DFT results

When a defect pair of a substitutional Nb impurity at the Zr site and a substitutional Cl impurity at the O site in monoclinic O₂Zr (charge -1, spin 1/2, on the O site with 3 Zr at a mean 2.09 Å, about C1 symmetry, nucleus: Zr with 7 O at 2.11 to 2.31 Å, 3.02 Å from the atom with the most spin) is calculated with HSE06 (remark: hardly checked against measurements for such a metal; the isotropic part lacks core polarization), the anisotropic component (A∥ − A_iso)/2 of the ⁹¹Zr hyperfine tensor is 2.10 MHz.